First-principles data

r2SCAN shifted to the HSE06 gap gives BaBiSbO₆ in P3̄1c, no. 163 a direct absorption onset at α = 1 μm⁻¹ of 3.80 eV, a theoretical energy difference ΔE (absorption onset minus band gap) of 0.44 eV, a direct absorption onset at α = 10 μm⁻¹ of 4.12 eV, a direct absorption coefficient at 589 nm of 0.00 per μm and an ideal solar cell efficiency η (thickness L = 0.5 μm, direct absorption) of 0.5 %.
r2SCAN+rVV10 shifted to the HSE06 gap predicts that Rb₃NdDy₂S₆ in C2/m, no. 12 (remark: 4f levels left out) has a direct absorption onset at α = 1 μm⁻¹ of 3.74 eV, a theoretical energy difference ΔE (absorption onset minus band gap) of 0.58 eV, a direct absorption onset at α = 10 μm⁻¹ of 3.83 eV, a direct absorption coefficient at 589 nm of 0.00 per μm and an ideal solar cell efficiency η (thickness L = 0.5 μm, direct absorption) of 0.4 %.
r2SCAN+U shifted to the HSE06 gap gives ZnNi₂TeO₆ in Pnnm, no. 58 a direct absorption onset at α = 1 μm⁻¹ of 3.51 eV, a theoretical energy difference ΔE (absorption onset minus band gap) of 0.40 eV, a direct absorption onset at α = 10 μm⁻¹ of 4.73 eV, a direct absorption coefficient at 589 nm of 0.00 per μm and an ideal solar cell efficiency η (thickness L = 0.5 μm, direct absorption) of 1.3 %.
r2SCAN shifted to the HSE06 gap predicts that In₂SiO₅ in Pnnm, no. 58 has a direct absorption onset at α = 1 μm⁻¹ of 4.12 eV, a theoretical energy difference ΔE (absorption onset minus band gap) of 0.28 eV, a direct absorption onset at α = 10 μm⁻¹ of 5.55 eV, a direct absorption coefficient at 589 nm of 0.00 per μm and an ideal solar cell efficiency η (thickness L = 0.5 μm, direct absorption) of 0.0 %.
r2SCAN+rVV10 shifted to the HSE06 gap gives C₆H₁₅N₃O₇ in C2/c, no. 15 a direct absorption onset at α = 1 μm⁻¹ of 6.02 eV, a theoretical energy difference ΔE (absorption onset minus band gap) of 0.36 eV, a direct absorption onset at α = 10 μm⁻¹ of 7.02 eV, a direct absorption coefficient at 589 nm of 0.00 per μm and an ideal solar cell efficiency η (thickness L = 0.5 μm, direct absorption) of 0.0 %.
r2SCAN shifted to the HSE06 gap gives InSnF₇ in P2₁/c, no. 14 a direct absorption onset at α = 1 μm⁻¹ of 5.90 eV, a theoretical energy difference ΔE (absorption onset minus band gap) of 0.19 eV, a direct absorption onset at α = 10 μm⁻¹ of 6.95 eV, a direct absorption coefficient at 589 nm of 0.00 per μm and an ideal solar cell efficiency η (thickness L = 0.5 μm, direct absorption) of 0.0 %.
r2SCAN+rVV10 shifted to the HSE06 gap predicts that Eu₄OI₆ in P6₃mc, no. 186 has a direct absorption onset at α = 1 μm⁻¹ of 3.24 eV, a theoretical energy difference ΔE (absorption onset minus band gap) of 0.04 eV, a direct absorption onset at α = 10 μm⁻¹ of 3.44 eV, a direct absorption coefficient at 589 nm of 0.00 per μm and an ideal solar cell efficiency η (thickness L = 0.5 μm, direct absorption) of 2.6 %.
r2SCAN+U+rVV10 shifted to the HSE06 gap predicts that BaMnO2I in Cmcm has a direct absorption onset at α = 1 μm⁻¹ of 4.07 eV, a theoretical energy difference ΔE (absorption onset minus band gap) of 0.16 eV, a direct absorption onset at α = 10 μm⁻¹ of 4.95 eV, a direct absorption coefficient at 589 nm of 0.00 per μm and an ideal solar cell efficiency η (thickness L = 0.5 μm, direct absorption) of 0.0 %.
r2SCAN shifted to the HSE06 gap gives YPO₄ in Cmcm, no. 63 a direct absorption onset at α = 1 μm⁻¹ of 7.96 eV, a theoretical energy difference ΔE (absorption onset minus band gap) of 0.26 eV, a direct absorption onset at α = 10 μm⁻¹ of 8.00 eV, a direct absorption coefficient at 589 nm of 0.00 per μm and an ideal solar cell efficiency η (thickness L = 0.5 μm, direct absorption) of 0.0 %.
r2SCAN+rVV10 shifted to the HSE06 gap gives C₁₄H₁₀CdN₁₂S₂ in P2₁/c, no. 14 a direct absorption onset at α = 1 μm⁻¹ of 3.67 eV, a theoretical energy difference ΔE (absorption onset minus band gap) of 0.43 eV, a direct absorption onset at α = 10 μm⁻¹ of 4.41 eV, a direct absorption coefficient at 589 nm of 0.00 per μm and an ideal solar cell efficiency η (thickness L = 0.5 μm, direct absorption) of 0.9 %.
r2SCAN+rVV10 shifted to the HSE06 gap predicts that C₁₅H₁₇N₃ in P1̄, no. 2 has a direct absorption onset at α = 1 μm⁻¹ of 3.60 eV, a theoretical energy difference ΔE (absorption onset minus band gap) of 0.05 eV, a direct absorption onset at α = 10 μm⁻¹ of 3.63 eV, a direct absorption coefficient at 589 nm of 0.00 per μm and an ideal solar cell efficiency η (thickness L = 0.5 μm, direct absorption) of 0.9 %.
r2SCAN+rVV10 shifted to the HSE06 gap gives NdYNBr₃ in C2/m, no. 12 (remark: 4f levels left out) a direct absorption onset at α = 1 μm⁻¹ of 3.43 eV, a theoretical energy difference ΔE (absorption onset minus band gap) of 0.64 eV, a direct absorption onset at α = 10 μm⁻¹ of 4.11 eV, a direct absorption coefficient at 589 nm of 0.00 per μm and an ideal solar cell efficiency η (thickness L = 0.5 μm, direct absorption) of 1.1 %.
r2SCAN shifted to the HSE06 gap predicts that AlAs₃O₉ in Cc, no. 9 has a direct absorption onset at α = 1 μm⁻¹ of 5.47 eV, a theoretical energy difference ΔE (absorption onset minus band gap) of 0.53 eV, a direct absorption onset at α = 10 μm⁻¹ of 6.03 eV, a direct absorption coefficient at 589 nm of 0.00 per μm and an ideal solar cell efficiency η (thickness L = 0.5 μm, direct absorption) of 0.0 %.
r2SCAN+rVV10 shifted to the HSE06 gap gives BaLaAlS₄ in P2₁/m, no. 11 a direct absorption onset at α = 1 μm⁻¹ of 3.51 eV, a theoretical energy difference ΔE (absorption onset minus band gap) of 0.90 eV, a direct absorption onset at α = 10 μm⁻¹ of 4.08 eV, a direct absorption coefficient at 589 nm of 0.00 per μm and an ideal solar cell efficiency η (thickness L = 0.5 μm, direct absorption) of 1.9 %.
r2SCAN+U shifted to the HSE06 gap gives Ba₂CoF₆ in Cmce, no. 64 a direct absorption onset at α = 1 μm⁻¹ of 7.54 eV, a theoretical energy difference ΔE (absorption onset minus band gap) of 2.33 eV, a direct absorption onset at α = 10 μm⁻¹ of 7.83 eV, a direct absorption coefficient at 589 nm of 0.00 per μm and an ideal solar cell efficiency η (thickness L = 0.5 μm, direct absorption) of 0.0 %.
r2SCAN shifted to the HSE06 gap predicts that K4WO5 in P-1 has a direct absorption onset at α = 1 μm⁻¹ of 5.19 eV, a theoretical energy difference ΔE (absorption onset minus band gap) of 0.25 eV, a direct absorption onset at α = 10 μm⁻¹ of 5.42 eV, a direct absorption coefficient at 589 nm of 0.00 per μm and an ideal solar cell efficiency η (thickness L = 0.5 μm, direct absorption) of 0.0 %.
r2SCAN+rVV10 shifted to the HSE06 gap gives C₆H₄O₂NBr in P1̄, no. 2 a direct absorption onset at α = 1 μm⁻¹ of 3.42 eV, a theoretical energy difference ΔE (absorption onset minus band gap) of 0.10 eV, a direct absorption onset at α = 10 μm⁻¹ of 3.47 eV, a direct absorption coefficient at 589 nm of 0.00 per μm and an ideal solar cell efficiency η (thickness L = 0.5 μm, direct absorption) of 1.6 %.
r2SCAN shifted to the HSE06 gap gives K₃In(IO₃)₆ in P1̄, no. 2 a direct absorption onset at α = 1 μm⁻¹ of 4.77 eV, a theoretical energy difference ΔE (absorption onset minus band gap) of 0.09 eV, a direct absorption onset at α = 10 μm⁻¹ of 5.03 eV, a direct absorption coefficient at 589 nm of 0.00 per μm and an ideal solar cell efficiency η (thickness L = 0.5 μm, direct absorption) of 0.0 %.
r2SCAN+U shifted to the HSE06 gap gives RbBe₂CrF₈ in R3̄, no. 148 a direct absorption onset at α = 1 μm⁻¹ of 6.18 eV, a theoretical energy difference ΔE (absorption onset minus band gap) of 0.13 eV, a direct absorption onset at α = 10 μm⁻¹ of 7.34 eV, a direct absorption coefficient at 589 nm of 0.00 per μm and an ideal solar cell efficiency η (thickness L = 0.5 μm, direct absorption) of 0.0 %.
r2SCAN+rVV10 shifted to the HSE06 gap predicts that K₃Dy₂BiTe₆ in C2/m, no. 12 (remark: 4f levels left out) has a direct absorption onset at α = 1 μm⁻¹ of 2.95 eV, a theoretical energy difference ΔE (absorption onset minus band gap) of 0.27 eV, a direct absorption onset at α = 10 μm⁻¹ of 2.97 eV, a direct absorption coefficient at 589 nm of 0.00 per μm and an ideal solar cell efficiency η (thickness L = 0.5 μm, direct absorption) of 4.7 %.
r2SCAN shifted to the HSE06 gap gives RbK₃(NO₃)₄ in R32, no. 155 a direct absorption onset at α = 1 μm⁻¹ of 5.62 eV, a theoretical energy difference ΔE (absorption onset minus band gap) of 0.51 eV, a direct absorption onset at α = 10 μm⁻¹ of 6.65 eV, a direct absorption coefficient at 589 nm of 0.00 per μm and an ideal solar cell efficiency η (thickness L = 0.5 μm, direct absorption) of 0.0 %.
r2SCAN shifted to the HSE06 gap gives BaPa(PO₄)₂ in C2/c, no. 15 a direct absorption onset at α = 1 μm⁻¹ of 3.67 eV, a theoretical energy difference ΔE (absorption onset minus band gap) of 0.31 eV, a direct absorption onset at α = 10 μm⁻¹ of 7.17 eV, a direct absorption coefficient at 589 nm of 0.00 per μm and an ideal solar cell efficiency η (thickness L = 0.5 μm, direct absorption) of 0.7 %.
r2SCAN+rVV10 shifted to the HSE06 gap predicts that C₁₂H₁₆Cs₂N₁₂O₁₆Zn in C2/m, no. 12 has a direct absorption onset at α = 1 μm⁻¹ of 6.38 eV, a theoretical energy difference ΔE (absorption onset minus band gap) of 0.21 eV, a direct absorption onset at α = 10 μm⁻¹ of 6.53 eV, a direct absorption coefficient at 589 nm of 0.00 per μm and an ideal solar cell efficiency η (thickness L = 0.5 μm, direct absorption) of 0.0 %.
r2SCAN shifted to the HSE06 gap predicts that YBiO2F2 in P-4m2 has a direct absorption onset at α = 1 μm⁻¹ of 4.42 eV, a theoretical energy difference ΔE (absorption onset minus band gap) of 1.19 eV, a direct absorption onset at α = 10 μm⁻¹ of 5.07 eV, a direct absorption coefficient at 589 nm of 0.00 per μm and an ideal solar cell efficiency η (thickness L = 0.5 μm, direct absorption) of 0.0 %.
r2SCAN+rVV10 shifted to the HSE06 gap gives KNa₂AuS₂ in Pnnm, no. 58 a direct absorption onset at α = 1 μm⁻¹ of 3.92 eV, a theoretical energy difference ΔE (absorption onset minus band gap) of 0.27 eV, a direct absorption onset at α = 10 μm⁻¹ of 4.11 eV, a direct absorption coefficient at 589 nm of 0.00 per μm and an ideal solar cell efficiency η (thickness L = 0.5 μm, direct absorption) of 0.1 %.
r2SCAN+rVV10 shifted to the HSE06 gap predicts that Cd(CH4N2S)2(SCN)2·2H2O in P-1 has a direct absorption onset at α = 1 μm⁻¹ of 4.86 eV, a theoretical energy difference ΔE (absorption onset minus band gap) of 0.13 eV, a direct absorption onset at α = 10 μm⁻¹ of 5.25 eV, a direct absorption coefficient at 589 nm of 0.00 per μm and an ideal solar cell efficiency η (thickness L = 0.5 μm, direct absorption) of 0.0 %.
r2SCAN+rVV10 shifted to the HSE06 gap predicts that C₈H₇Br₃N₂O₃ in P1̄, no. 2 has a direct absorption onset at α = 1 μm⁻¹ of 4.15 eV, a theoretical energy difference ΔE (absorption onset minus band gap) of 0.05 eV, a direct absorption onset at α = 10 μm⁻¹ of 4.42 eV, a direct absorption coefficient at 589 nm of 0.00 per μm and an ideal solar cell efficiency η (thickness L = 0.5 μm, direct absorption) of 0.0 %.
r2SCAN shifted to the HSE06 gap predicts that KCN in R3m has a direct absorption onset at α = 1 μm⁻¹ of 7.25 eV, a theoretical energy difference ΔE (absorption onset minus band gap) of 0.55 eV, a direct absorption onset at α = 10 μm⁻¹ of 7.62 eV, a direct absorption coefficient at 589 nm of 0.00 per μm and an ideal solar cell efficiency η (thickness L = 0.5 μm, direct absorption) of 0.0 %.
r2SCAN shifted to the HSE06 gap+SOC gives Pb(NH₃)₂Br₂ in C2/m, no. 12 a direct absorption onset at α = 1 μm⁻¹ of 3.78 eV, a theoretical energy difference ΔE (absorption onset minus band gap) of 0.24 eV, a direct absorption onset at α = 10 μm⁻¹ of 3.94 eV, a direct absorption coefficient at 589 nm of 0.00 per μm and an ideal solar cell efficiency η (thickness L = 0.5 μm, direct absorption) of 0.3 %.
r2SCAN shifted to the HSE06 gap gives Cs₂RbK(TeO₃)₂ in P3̄m1, no. 164 a direct absorption onset at α = 1 μm⁻¹ of 4.81 eV, a theoretical energy difference ΔE (absorption onset minus band gap) of 0.14 eV, a direct absorption onset at α = 10 μm⁻¹ of 4.87 eV, a direct absorption coefficient at 589 nm of 0.00 per μm and an ideal solar cell efficiency η (thickness L = 0.5 μm, direct absorption) of 0.0 %.
r2SCAN+rVV10 shifted to the HSE06 gap predicts that K2Y2US6 in C2/m has a direct absorption onset at α = 1 μm⁻¹ of 2.80 eV, a theoretical energy difference ΔE (absorption onset minus band gap) of 0.05 eV, a direct absorption onset at α = 10 μm⁻¹ of 4.54 eV, a direct absorption coefficient at 589 nm of 0.00 per μm and an ideal solar cell efficiency η (thickness L = 0.5 μm, direct absorption) of 3.7 %.
r2SCAN+rVV10 shifted to the HSE06 gap gives HgTcF₆ in C2/m, no. 12 a direct absorption onset at α = 1 μm⁻¹ of 3.67 eV, a theoretical energy difference ΔE (absorption onset minus band gap) of 0.31 eV, a direct absorption onset at α = 10 μm⁻¹ of 4.00 eV, a direct absorption coefficient at 589 nm of 0.00 per μm and an ideal solar cell efficiency η (thickness L = 0.5 μm, direct absorption) of 0.7 %.